First-principles data

## VTa₄NbC₆ [P-3m1, No. 164], neutral antisite vanadium on the tantalum sublattice (site 1 of 2), 48-atom supercell, referenced to the pure elements
r²SCAN results
formation enthalpy: 0.39 eV

## In8P7Sb [R3m], neutral Cu interstitial, 48-atom cell, from the pure elements
r²SCAN results
remark: doubtful
formation enthalpy: 1.71 eV

## InBPAs [Pmm2, No. 25], neutral antisite phosphorus on the boron sublattice (P_B), 32-atom supercell, referenced to the pure elements
HSE06 results
remark: doubtful: it includes the strain energy of another functional's geometry
formation enthalpy: 0.51 eV

## TiMoCu [P4/nmm, No. 129], neutral antisite titanium on the copper sublattice (Ti_Cu), 24-atom supercell, referenced to the pure elements
vdW-DF3-opt1 results
remark: doubtful: it includes the strain energy of another functional's geometry
formation enthalpy: 1.09 eV

## CsClF₂ [Pnnm, No. 58], neutral fluorine-site vacancy (V_F), 32-atom supercell, referenced to the pure elements
SOGGA results
remark: doubtful: it includes the strain energy of another functional's geometry
formation enthalpy: 2.47 eV

## Sr2TiAlO6 [Fm-3m], neutral O vacancy, 40-atom cell, from the pure elements
r²SCAN results
formation enthalpy: 0.10 eV

## ordered Ge₀.₇₅Si₀.₂₅ [R3m, No. 160], neutral antisite silicon on the germanium sublattice (Si_Ge) (site 3 of 6), 72-atom host supercell, Ge-rich regime
HSE06 results
remark: doubtful: it includes the strain energy of another functional's geometry
formation enthalpy: -0.07 eV

## SrHfPd₂ [P4/mmm, No. 123], neutral antisite hafnium on the palladium sublattice (Hf_Pd), 32-atom supercell, referenced to the pure elements
AM05 results
remark: doubtful: it includes the strain energy of another functional's geometry
formation enthalpy: 3.13 eV

## TlHfS2F [P21/m], neutral Hf vacancy, 30-atom cell, from the pure elements
PBEsol results
formation enthalpy: 8.90 eV

## Ba2LuSbO6 [Fm-3m], neutral Sb-on-Lu antisite, 40-atom cell, from the pure elements
PBEsol results
formation enthalpy: 6.73 eV

## BaTi2AlO6 [Cm], neutral F interstitial, 30-atom cell, from the pure elements
HSE06 results
remark: doubtful: it includes the strain energy of another functional's geometry
formation enthalpy: -1.20 eV

## ZrTi₂Pt₉ [P4/mmm, No. 123], neutral platinum-site vacancy (V_Pt) (site 3 of 4), 24-atom supercell, referenced to the pure elements
r²SCAN results
formation enthalpy: 2.21 eV

## Rb₂AsP₂ [Fmmm, No. 69], neutral rubidium-site vacancy (V_Rb) (8-fold site), 50-atom supercell, referenced to the pure elements
r²SCAN results
formation enthalpy: 1.89 eV

## AlBN₂ [R3m, No. 160], neutral antisite boron on the aluminum sublattice (B_Al), 64-atom supercell, referenced to the pure elements
TPSS results
remark: doubtful: it includes the strain energy of another functional's geometry
formation enthalpy: 0.00 eV

## Ta₄Co₃ [P6/mmm, No. 191], neutral boron interstitial (Bᵢ), 28-atom host supercell, Co-rich regime
HSE06 results
remark: doubtful: it includes the strain energy of another functional's geometry
formation enthalpy: -0.18 eV

## In₅GaP₃As₃ [Pmm2, No. 25], neutral indium-site vacancy (V_In) (site 4 of 5), 24-atom supercell, referenced to the pure elements
HSE06 results
remark: doubtful: it includes the strain energy of another functional's geometry
formation enthalpy: 4.04 eV

## Mg₂CdSn₃O₆ [Cm, No. 8], neutral oxygen-site vacancy (V_O) (site 3 of 3), 48-atom supercell, referenced to the pure elements
rVV10 results
formation enthalpy: 4.24 eV

## Sr2Ag3In6 [P31m], neutral H interstitial, 33-atom cell, from the pure elements
r2SCAN+D3(BJ) results
remark: doubtful: it includes the strain energy of another functional's geometry
formation enthalpy: 0.30 eV

## TiW₇ [P4/mmm, No. 123], neutral oxygen interstitial (Oᵢ), 32-atom host supercell, Ti-rich regime
PBEsol results
formation enthalpy: -0.20 eV

## NbMoSn₂S₈ [Pmm2, No. 25], neutral antisite molybdenum on the tin sublattice (Mo_Sn) (site 1 of 2), 24-atom supercell, referenced to the pure elements
MACE-MPA-0 (machine-learned potential) results
remark: doubtful: it includes the strain energy of another functional's geometry
formation enthalpy: -1.94 eV

## GeCr₂VSe₆ [R3, No. 146], neutral vanadium-site vacancy (v_V), 40-atom supercell, referenced to the pure elements
HSE06 results
remark: doubtful: it includes the strain energy of another functional's geometry
formation enthalpy: 3.04 eV

## Y₂AgZn₄Al₃ [P-4m2, No. 115], neutral zinc-site vacancy (V_Zn) (site 3 of 3), 30-atom supercell, referenced to the pure elements
PET-MAD-S 1.6 (machine-learned potential) results
formation enthalpy: 0.68 eV

## In4Ga2P3Sb3 [P1], neutral In vacancy (site 1 of 4), 36-atom cell, from the pure elements
SOGGA results
remark: doubtful: it includes the strain energy of another functional's geometry
formation enthalpy: 2.26 eV

## ordered CdS₀.₈Se₀.₂ [R-3m, No. 166], neutral antisite selenium on the cadmium sublattice (Se_Cd) (site 3 of 3), 30-atom supercell, referenced to the pure elements
r²SCAN results
formation enthalpy: 2.46 eV

## Ti2V2GeSi [P4mm], neutral Ge-on-Ti antisite (next to 4 Ge and 1 Si), 24-atom cell, from the pure elements
optB88-vdW results
remark: doubtful: it includes the strain energy of another functional's geometry
formation enthalpy: 3.45 eV

## GeSb₂Te₄ (GST-124) [R-3m, No. 166], neutral antimony-site vacancy (V_Sb), 28-atom supercell, referenced to the pure elements
PBEsol results
formation enthalpy: 0.67 eV

## Ag₂CoSn₃Se₈ [R-3m, No. 166], neutral antisite selenium on the silver sublattice (Se_Ag), 28-atom supercell, referenced to the pure elements
SevenNet-l3i5 (machine-learned potential) results
formation enthalpy: 1.16 eV

## CdZn7S7Se [Pm], neutral S vacancy (site 1 of 7), 32-atom cell, from the pure elements
MACE-MPA-0+D3(BJ) (machine-learned potential) results
formation enthalpy: 4.09 eV

## NbWGeSi3 [P4mm], neutral N interstitial, 24-atom cell, from the pure elements
MS-PBEl results
remark: doubtful: it includes the strain energy of another functional's geometry
formation enthalpy: 2.97 eV

## GdAgCu₄ [F-43m, No. 216], neutral copper-site vacancy (V_Cu), 24-atom supercell, referenced to the pure elements
r²SCAN results
formation enthalpy: 1.04 eV

## Hf₄GeC₂Bi [P-6m2, No. 187], neutral nitrogen interstitial (Nᵢ), 32-atom supercell, referenced to the pure elements
PBEsol results
remark: doubtful
formation enthalpy: -0.76 eV

## La₆As₂SeS₃ [C2/m, No. 12], neutral interstitial sulfur (Sᵢ), 36-atom supercell, referenced to the pure elements
r2SCAN+SOC results
remark: doubtful: it includes the strain energy of another functional's geometry
formation enthalpy: -0.42 eV